Formula	Space group	System	Functional	Remark	Result
a-In–Ga–Zn–O with cation ratio In:Ga:Zn = 2:1:1	-	O atom (neighbours Ga at 1.85 Å (which has 4 O), Zn at 1.90 Å (4 O), In at 2.22 Å (4 O), In at 2.32 Å (6 O); 3.49 Å from the defect) at an O vacancy holding one H (charge +1; as H on metal; the missing O was bonded to 1 In and 2 Ga; nearest metals In at 1.9 Å, Ga at 2.4 Å, Ga at 2.7 Å, Zn at 3.2 Å and Zn at 3.3 Å)	HSE06 on r2SCAN geometries	such values missed their lab check; a learned potential made the glass; the sign means little, as η is near 1	¹⁷O quadrupole coupling C_Q (eQV_zz/h) 0.62 MHz; ηQ 0.82
polar orthorhombic (Pca21) Hf0.5Zr0.5O2 with Ca on 3.12% of the cation sites and compensating vacancies on 1.56% of the O sites	-	(001) film at -2% biaxial strain, one quasi-random Zr16Hf15CaO63 cell, uniform polarization reversal with the polar and spacer layers swapping roles	r2SCAN+rVV10	not checked against measurements	polarization switching barrier 59.7 meV per formula unit; energy of the switched state referenced to the as-built state, dopants staying on the same sites 23.6 meV per formula unit; half the switched polarization along c 55.3 μC/cm2
aqueous conversion of [VO2F2(OH)]²⁻ (trigonal bipyramidal, singlet) to [VO2F2(OH)]²⁻ (square pyramidal, singlet)	-	-	ωB97M-V/SMD//B3LYP-D4 with 12 explicit outer waters and a learned potential's vibrations	not checked against measurements; unsure by about 10 kJ/mol	ΔG°(25 °C) 14.0 kJ/mol
RuAl	Pm-3m	C in an interstitial position (C_i)	PBEsol	not checked against measurements	formation energy relative to the most stable C site in the extreme Ru-rich limit, where a native defect has zero formation energy 0.00 eV; formation energy relative to the most stable C site in the extreme Al-rich limit, where a native defect has zero formation energy 0.00 eV; relative formation energy of C (most stable site = 0) at chemical potentials midway between the two limits 0.00 eV
gas-phase ligand-exchange reaction IrF6 + Al(C2H5)3 → Ir(C2H5)F5 + Al(C2H5)2F	-	-	CCSD(T)//ωB97X-D3(BJ)	not checked against measurements; strong spin-orbit coupling is left out	enthalpy of reaction at 298 K -248.6 kJ/mol
tetragonal P42/nmc HfO2 with Mg substituting 3.12% of the cation sites and charge-compensating vacancies on 1.56% of the O sites	-	clamped to the polar phase's (001) plane at -1% biaxial strain, in its own lowest orientation, one quasi-random Hf31MgO63 cell	HSE06 on r2SCAN+rVV10 geometries	not checked against measurements; the tetragonal cell is distorted, and is tetragonal only on average	offset of the highest occupied level from that of the polar Pca2_1 film, aligned at the anions -0.10 eV; conduction-band offset relative to the polar Pca21 film (anion-aligned) 0.52 eV
Si3N4/GaN stack with interfaces on the polar GaN faces	-	N atom (bonded to 2 Si at 1.72 to 1.73 Å and 1 Ga at 1.95 Å; 1.3 Å into the amorphous Si3N4 from the interface at the Ga face (0001) of GaN) in a stack	HSE06	one small model of the interface	IAO partial charge on N in the ground state -1.04 e
Mg-doped m-ZrO2 (P21/c), 3.12 cat% Mg, with 1.56% compensating O vacancies	-	clamped to the polar phase's (111) plane at 0% biaxial strain, in its own lowest orientation, one quasi-random Zr31MgO63 cell	r2SCAN+rVV10	the monoclinic phase is strongly distorted	average effective coordination number of Mg 4.8; mean bond distance of Mg to its bonded neighbours 2.084 Å; average effective coordination number of Zr 6.2; mean bond distance of Zr to its bonded neighbours 2.131 Å; average effective coordination number of O 3.2; mean bond distance of O to its bonded neighbours 2.132 Å
gaseous S(OH)	-	name: hydroxosulfur	ωB97M-V//ωB97X-D3(BJ)	-	weight of S-centered 3p orbitals in the relaxed anion's excess-electron orbital 84 %; weight of O-centered 2p orbitals in the relaxed anion's excess-electron orbital 14 %; rms radius of the anion orbital holding the extra electron after geometry relaxation 1.5 Å
HfCu2P2	P-3m1	r2SCAN structure	HSE06 + Boltzmann transport with a constant mean free path	the same calculation in r2SCAN missed its lab check; the mean Hall coefficient's sign depends on the scattering that is assumed	ordinary low-field Hall coefficient RH for B ∥ a at 295 K (negative for electrons) -11.7 ×10⁻¹⁰ m³/C; initial slope dρ_H/dB of the ordinary Hall resistivity at 295 K for B ∥ c (negative if electron-like) 11.6 ×10⁻¹⁰ m³/C; low-field ordinary Hall constant at 295 K, averaged over field directions (positive if hole-like) -3.93 ×10⁻¹⁰ m³/C
SiC	P63mc	4H polytype, in shear on (10-10) along [-12-10], other stresses relaxed	r2SCAN	this method missed its lab check	ideal shear strength (first maximum of the true stress) 38.9 GPa; τ_ideal/G 0.185
cubic diamond (C)	-	O on a lattice site (O_C), charge +2	r2SCAN	such values missed their lab check	C 1s ΔBE (initial state, defective minus perfect crystal, 4-atom average at 1.7 Å from the defect center) 3.75 eV; C 1s ΔBE (initial state, defective minus perfect crystal, 12-atom average at 2.5 Å from the defect center) 1.82 eV
non-crystalline SiCN hydrogenated to 39 at.% H (cell formula Si36N22C28H54)	-	reaction Si-H + H2S → Si-SH + H2 of one molecule with one Si-H bond, at one 1.5 Å bond picked as typical, with the attacked Si bonded to 1 H, 1 N and 2 C, and the leaving H to 1 Si	r2SCAN+rVV10	the glass is a bond-switching model	ΔZPE of the pre-reaction complex (vs. free molecule + bare glass) 0.05 eV; zero-point energy (ZPE) contribution to the transition state energy, referenced to the isolated molecule and the empty glass -0.02 eV; zero-point energy correction to the energy of reaction (from the gas-phase molecule and the empty glass, with the by-product released as free gas) -0.10 eV
loss of one H atom from adsorbed CH3CCH to the Mo(111) surface, leaving CH2CCH* and H*	-	-	optB88-vdW//rev-vdW-DF2	not checked against measurements	reaction energy with each species adsorbed separately -0.36 eV
(10-10)-plane 180° domain wall of wz-CuBr	-	the zigzag inversion boundary IDB*	HSE06 on r2SCAN+rVV10 geometries	not checked against measurements; a lower form on the path isn't counted	σDW 183.1 mJ/m²; Ea for one-step motion of the whole domain wall, per unit area 86.2 mJ/m²
W(CO)6 adsorbed on TiN(111) with a full monolayer of NH at the next N lattice sites	-	coverage 1.08 per nm², intact	r2SCAN+rVV10	not checked against measurements; an idealized termination	E_ads (negative for stable adsorption) -0.47 eV